[SevenNet-l3i5 (machine-learned potential)] BBr2O3RbZn2 (space group R32): elastic constant C44 = 5.56 GPa, Poisson's ratio (Hill average) = 0.318, longitudinal speed of sound in a polycrystal = 3.567 km/s, transverse speed of sound in a polycrystal = 1.842 km/s, elastic Debye temperature = 211.1 K
[GGA-PBEsol] HfPdAgIn (space group F-43m): elastic constant C44 = 75.37 GPa, Drude plasma energy (mean over directions) = 4.244 eV, resistivity times mean free path, ρλ (mean over directions) = 16.01 10⁻¹⁶ Ω m², Poisson's ratio (Hill average) = 0.399
[PET-OMat-S (machine-learned potential)] BaGaZn3 (space group I4mm): elastic constant C44 = 21.18 GPa, Poisson's ratio (Hill average) = 0.312, longitudinal speed of sound in a polycrystal = 3.368 km/s, transverse speed of sound in a polycrystal = 1.761 km/s, elastic Debye temperature = 207.0 K
[SevenNet-0 (machine-learned potential)] CsLaO8S2 (space group P-3m1): elastic constant C44 = 5.70 GPa, Poisson's ratio (Hill average) = 0.335, longitudinal speed of sound in a polycrystal = 3.262 km/s, transverse speed of sound in a polycrystal = 1.624 km/s, elastic Debye temperature = 198.5 K
[PET-OMAD-S (machine-learned potential)] stannite CdCu2SiTe4 (space group I-42m): elastic constant C44 = 28.16 GPa, Poisson's ratio (Hill average) = 0.334, longitudinal speed of sound in a polycrystal = 3.683 km/s, transverse speed of sound in a polycrystal = 1.839 km/s, elastic Debye temperature = 203.6 K
[GGA-PBEsol] SSn7Te6 (space group R-3m): elastic constant C44 = 50.00 GPa, Poisson's ratio (Hill average) = 0.248, longitudinal speed of sound in a polycrystal = 3.682 km/s, transverse speed of sound in a polycrystal = 2.132 km/s, elastic Debye temperature = 227.0 K
[GFN1-xTB (tight binding)] AgRu7 (space group P4/mmm): elastic constant C44 = 80.28 GPa, Poisson's ratio (Hill average) = 0.279, longitudinal speed of sound in a polycrystal = 5.051 km/s, transverse speed of sound in a polycrystal = 2.798 km/s, elastic Debye temperature = 378.8 K
[PET-MAD-S 1.6 (machine-learned potential)] Br6CdNa2Sn (space group R3): elastic constant C44 = 11.24 GPa, Poisson's ratio (Hill average) = 0.330, longitudinal speed of sound in a polycrystal = 2.964 km/s, transverse speed of sound in a polycrystal = 1.492 km/s, elastic Debye temperature = 158.9 K
[EAM (force field)] Ag3Cu (space group I4/mmm): elastic constant C44 = 54.58 GPa, Poisson's ratio (Hill average) = 0.362
[EAM (force field)] CoFe2NiPd2 (space group P4mm): elastic constant C44 = 94.68 GPa, Poisson's ratio (Hill average) = 0.353, longitudinal speed of sound in a polycrystal = 4.997 km/s, transverse speed of sound in a polycrystal = 2.380 km/s, elastic Debye temperature = 342.5 K
[EAM (force field)] Ag2AuNi (space group R3m): elastic constant C44 = 30.23 GPa, Poisson's ratio (Hill average) = 0.367, longitudinal speed of sound in a polycrystal = 3.684 km/s, transverse speed of sound in a polycrystal = 1.690 km/s, elastic Debye temperature = 226.1 K
[MACE-MPA-0 (machine-learned potential)] CuEuGe3 (space group I4mm): elastic constant C44 = 36.82 GPa, Poisson's ratio (Hill average) = 0.322, longitudinal speed of sound in a polycrystal = 3.643 km/s, transverse speed of sound in a polycrystal = 1.867 km/s, elastic Debye temperature = 229.0 K
[PET-OMat-S (machine-learned potential)] SnFe3Ge2 (space group P6/mmm): elastic constant C44 = 56.34 GPa, Poisson's ratio (Hill average) = 0.257, longitudinal speed of sound in a polycrystal = 4.873 km/s, transverse speed of sound in a polycrystal = 2.786 km/s, elastic Debye temperature = 370.9 K
[rVV10] ClI5Ir3P3 (space group P31m): elastic constant C44 = 8.14 GPa, highest zone-centre vibration of the computed cell = 432.3 cm⁻¹, Poisson's ratio (Hill average) = 0.314
[MACE-MPA-0 (machine-learned potential)] BBrCd2ClCsO3 (space group R3): elastic constant C44 = 0.63 GPa, Poisson's ratio (Hill average) = 0.402, longitudinal speed of sound in a polycrystal = 2.697 km/s, transverse speed of sound in a polycrystal = 1.090 km/s, elastic Debye temperature = 119.7 K
[MACE-MPA-0 (machine-learned potential)] Ge2PdRu (space group P4/mmm): elastic constant C44 = 6.10 GPa, Poisson's ratio (Hill average) = 0.449, longitudinal speed of sound in a polycrystal = 4.205 km/s, transverse speed of sound in a polycrystal = 1.277 km/s, elastic Debye temperature = 176.4 K
[PET-OMAD-S+D3(BJ) (machine-learned potential)] ordered Rb0.5K0.5Ba0.5Sr0.5Br3 (space group R3): elastic constant C44 = 13.77 GPa, Poisson's ratio (Hill average) = 0.302, longitudinal speed of sound in a polycrystal = 2.911 km/s, transverse speed of sound in a polycrystal = 1.551 km/s, elastic Debye temperature = 153.1 K
[SevenNet-l3i5 (machine-learned potential)] Au2HfIn (space group P4/mmm) (remark: doubtful: it relaxed to a cell whose proportions differ from the given one's by over 8%): elastic constant C44 = 7.21 GPa, Poisson's ratio (Hill average) = 0.456, longitudinal speed of sound in a polycrystal = 2.802 km/s, transverse speed of sound in a polycrystal = 0.794 km/s, elastic Debye temperature = 99.38 K
[SOGGA11] MgPdPtTi (space group F-43m): elastic constant C44 = 70.44 GPa, Poisson's ratio (Hill average) = 0.387
[SevenNet-l3i5 (machine-learned potential)] CuSnZr2 (space group P4/mmm): elastic constant C44 = 62.90 GPa, Poisson's ratio (Hill average) = 0.352, longitudinal speed of sound in a polycrystal = 4.459 km/s, transverse speed of sound in a polycrystal = 2.128 km/s, elastic Debye temperature = 263.1 K
[GGA-PBEsol] Ra2ZnWO6 (space group Fm-3m): elastic constant C44 = 84.91 GPa, Poisson's ratio (Hill average) = 0.332, longitudinal speed of sound in a polycrystal = 4.608 km/s, transverse speed of sound in a polycrystal = 2.309 km/s, elastic Debye temperature = 321.4 K
[GGA-PBEsol] HgGa4Sb4Te (space group R3m): elastic constant C44 = 23.35 GPa, Poisson's ratio (Hill average) = 0.275, longitudinal speed of sound in a polycrystal = 3.697 km/s, transverse speed of sound in a polycrystal = 2.061 km/s, elastic Debye temperature = 220.8 K
[GGA-PBEsol] HfTi3Si2C6 (space group P3m1): elastic constant C44 = -2.02 GPa
[PET-OMAD-S (machine-learned potential)] ordered AlTlS0.5Se1.5 (space group P3m1): elastic constant C44 = 25.06 GPa, Poisson's ratio (Hill average) = 0.289, longitudinal speed of sound in a polycrystal = 3.660 km/s, transverse speed of sound in a polycrystal = 1.994 km/s, elastic Debye temperature = 235.3 K